Computed values

* Au3Ti6N4 [No. 160]: r²SCAN lowest plasma frequency of any direction 0.90 eV, highest plasma frequency of any direction 2.42 eV, plasma frequency along a 2.42 eV, plasma frequency along b 2.42 eV, plasma frequency along c 0.90 eV, root-mean-square Fermi velocity 2.16 10⁵ m/s